Formula; System; Theory; Result
isolated neutral I–Bi atom pair; lowest electronic state found; scalar-relativistic r2SCAN; "energy of the next electron configuration found above the lowest (0.7 Å apart) 0.01 eV; energy of the next electron configuration found above the lowest (0.8 Å apart) 0.26 eV; energy of the next electron configuration found above the lowest (0.9 Å apart) 0.05 eV; energy of the next electron configuration found above the lowest (1 Å apart) 0.88 eV; energy of the next electron configuration found above the lowest (1.1 Å apart) 0.96 eV; energy of the next electron configuration found above the lowest (1.2 Å apart) 0.98 eV"
an isolated pair of neutral Rh and Xe atoms; lowest electronic state found; scalar-relativistic r2SCAN; energy of the next electron configuration found above the lowest (2.6 Å apart) 0.22 eV
isolated neutral P–Pb atom pair; lowest electronic state found; scalar-relativistic r2SCAN; "energy of the next electron configuration found above the lowest (2 Å apart) 0.68 eV; energy of the next electron configuration found above the lowest (2.2 Å apart) 0.05 eV"
isolated neutral Y–Au atom pair; lowest electronic state found; scalar-relativistic r2SCAN; "energy of the next electron configuration found above the lowest (1.1 Å apart) 0.98 eV; energy of the next electron configuration found above the lowest (1.2 Å apart) 0.76 eV; energy of the next electron configuration found above the lowest (1.3 Å apart) 0.48 eV; energy of the next electron configuration found above the lowest (1.4 Å apart) 0.18 eV; energy of the next electron configuration found above the lowest (1.5 Å apart) 0.10 eV; energy of the next electron configuration found above the lowest (1.6 Å apart) 0.36 eV"
isolated neutral La–Hf atom pair; lowest electronic state found; scalar-relativistic r2SCAN; "energy of the next electron configuration found above the lowest (0.4 Å apart) 0.37 eV; energy of the next electron configuration found above the lowest (0.7 Å apart) 0.38 eV; energy of the next electron configuration found above the lowest (0.8 Å apart) 0.31 eV; energy of the next electron configuration found above the lowest (1.1 Å apart) 0.23 eV; energy of the next electron configuration found above the lowest (1.2 Å apart) 0.74 eV; energy of the next electron configuration found above the lowest (1.3 Å apart) 0.39 eV"
an isolated pair of neutral Zr atoms; lowest electronic state found; scalar-relativistic r2SCAN; "energy of the next electron configuration found above the lowest (1.5 Å apart) 0.52 eV; energy of the next electron configuration found above the lowest (1.6 Å apart) 0.49 eV; energy of the next electron configuration found above the lowest (1.8 Å apart) 0.36 eV; energy of the next electron configuration found above the lowest (2 Å apart) 0.39 eV; energy of the next electron configuration found above the lowest (2.2 Å apart) 0.12 eV"
isolated neutral Sc–Pd atom pair; lowest electronic state found; scalar-relativistic r2SCAN; energy of the next electron configuration found above the lowest (2 Å apart) 0.13 eV
isolated neutral Na–Cd atom pair; lowest electronic state found; scalar-relativistic r2SCAN; "energy of the next electron configuration found above the lowest (0.25 Å apart) 0.98 eV; energy of the next electron configuration found above the lowest (0.3 Å apart) 0.77 eV; energy of the next electron configuration found above the lowest (0.35 Å apart) 0.85 eV; energy of the next electron configuration found above the lowest (0.5 Å apart) 0.03 eV; energy of the next electron configuration found above the lowest (0.7 Å apart) 0.24 eV; energy of the next electron configuration found above the lowest (0.8 Å apart) 0.26 eV"
an isolated pair of neutral Cs and Os atoms; lowest electronic state found; scalar-relativistic r2SCAN; "energy of the next electron configuration found above the lowest (2.4 Å apart) 0.21 eV; energy of the next electron configuration found above the lowest (2.6 Å apart) 0.22 eV"
isolated neutral O–Rh atom pair; lowest electronic state found; scalar-relativistic r2SCAN; "energy of the next electron configuration found above the lowest (0.2 Å apart) 0.61 eV; energy of the next electron configuration found above the lowest (0.25 Å apart) 0.98 eV; energy of the next electron configuration found above the lowest (0.6 Å apart) 0.09 eV; energy of the next electron configuration found above the lowest (0.7 Å apart) 0.36 eV; energy of the next electron configuration found above the lowest (0.8 Å apart) 0.41 eV; energy of the next electron configuration found above the lowest (0.9 Å apart) 0.30 eV"
an isolated pair of neutral K and Bi atoms; lowest electronic state found; scalar-relativistic r2SCAN; "energy of the next electron configuration found above the lowest (0.45 Å apart) 1 eV; energy of the next electron configuration found above the lowest (0.6 Å apart) 0.02 eV; energy of the next electron configuration found above the lowest (0.8 Å apart) 0.76 eV; energy of the next electron configuration found above the lowest (0.9 Å apart) 0.22 eV; energy of the next electron configuration found above the lowest (1 Å apart) 0.87 eV; energy of the next electron configuration found above the lowest (2 Å apart) 0.91 eV"
isolated neutral Li–Se atom pair; lowest electronic state found; scalar-relativistic r2SCAN; "energy of the next electron configuration found above the lowest (1.5 Å apart) 0.89 eV; energy of the next electron configuration found above the lowest (1.6 Å apart) 0.44 eV; energy of the next electron configuration found above the lowest (1.8 Å apart) 0.16 eV; energy of the next electron configuration found above the lowest (2 Å apart) 0.48 eV"
isolated neutral Ni–Y atom pair; lowest electronic state found; scalar-relativistic r2SCAN; "energy of the next electron configuration found above the lowest (1.5 Å apart) 0.04 eV; energy of the next electron configuration found above the lowest (1.6 Å apart) 0.19 eV; energy of the next electron configuration found above the lowest (1.8 Å apart) 0.48 eV; energy of the next electron configuration found above the lowest (2 Å apart) 0.72 eV"
isolated neutral Se–Sr atom pair; lowest electronic state found; scalar-relativistic r2SCAN; "energy of the next electron configuration found above the lowest (1.1 Å apart) 0.37 eV; energy of the next electron configuration found above the lowest (1.2 Å apart) 0.82 eV; energy of the next electron configuration found above the lowest (1.3 Å apart) 0.22 eV; energy of the next electron configuration found above the lowest (1.4 Å apart) 0.11 eV; energy of the next electron configuration found above the lowest (1.8 Å apart) 0.75 eV"
an isolated pair of neutral V and Tl atoms; lowest electronic state found; scalar-relativistic r2SCAN; "energy of the next electron configuration found above the lowest (1.1 Å apart) 0.04 eV; energy of the next electron configuration found above the lowest (1.2 Å apart) 0.30 eV; energy of the next electron configuration found above the lowest (1.3 Å apart) 0.21 eV; energy of the next electron configuration found above the lowest (1.5 Å apart) 0.17 eV; energy of the next electron configuration found above the lowest (1.6 Å apart) 0.13 eV; energy of the next electron configuration found above the lowest (1.8 Å apart) 0.45 eV"
isolated neutral He–Ta atom pair; lowest electronic state found; scalar-relativistic r2SCAN; "energy of the next electron configuration found above the lowest (1.2 Å apart) 0.25 eV; energy of the next electron configuration found above the lowest (1.3 Å apart) 0.15 eV; energy of the next electron configuration found above the lowest (1.4 Å apart) 0.08 eV; energy of the next electron configuration found above the lowest (1.5 Å apart) 0.02 eV; energy of the next electron configuration found above the lowest (1.6 Å apart) 0.01 eV; energy of the next electron configuration found above the lowest (1.8 Å apart) 0.03 eV"